Computed values

crystal	symmetry	system	functional	result
orthorhombic indium gallium aluminum phosphide (InGaAlP3)	Cmc21, No. 36	-	r2SCAN	cell volume per atom 22.0 Å³/atom
triclinic tantalum niobium titanium carbide (Ta3Nb2TiC6)	P1, No. 1	neutral carbon vacancy (site 5 of 6), cell size N_atoms = 24	r²SCAN+SOC	mean density of states in a window of roughly ±0.4 eV centred on E_F 0.317 states/eV per atom